1. cubic HgMg3S4 (space group P-43m, #215): r²SCAN volume 23.4 Å³/atom
2. AlGe (space group P21/c): r²SCAN volume 21.1 Å³/atom
3. double perovskite MgBa2TeO6: HSEsol volume 13.0 Å³/atom
4. rhombohedral Al15GaZn8O32 (space group R-3m, #166): r2SCANh volume 9.4 Å³/atom
5. monoclinic Cr7Mg16N24S (space group Pm, #6): HSE volume 11.6 Å³/atom
6. tetragonal Tc2ZrHf3 (space group P4/mmm, #123): r²SCAN volume 19.1 Å³/atom
7. monoclinic Pr4Sb3Se (space group P2/c, #13): r²SCAN volume 32.1 Å³/atom
8. orthorhombic AlCo2O4 (space group Imma, #74): r2SCAN+U volume 9.5 Å³/atom
9. Pb15NiS48 (space group P1): r2SCAN+rVV10 volume 25.5 Å³/atom
10. cubic CoTi (space group Pm-3m, #221): GGA-PBEsol volume 12.7 Å³/atom
11. hexagonal Ge6SiO8 (space group P63mc, #186): r²SCAN volume 16.1 Å³/atom
12. LaMg2Bi2 (space group P-3m1): r2SCAN+rVV10 volume 30.5 Å³/atom
13. rhombohedral Nb4Zr12C16N (space group R3m, #160), spin-unpolarized: r²SCAN volume 12.4 Å³/atom
14. tetragonal FeBa3SbO7 (space group I4mm, #107): r2SCAN+U volume 15.1 Å³/atom
15. triclinic V8GaZn16Bi7O48 (space group P1, #1): r²SCAN volume 12.9 Å³/atom
16. Ti6GaSn (space group Amm2), no spin: r²SCAN volume 17.1 Å³/atom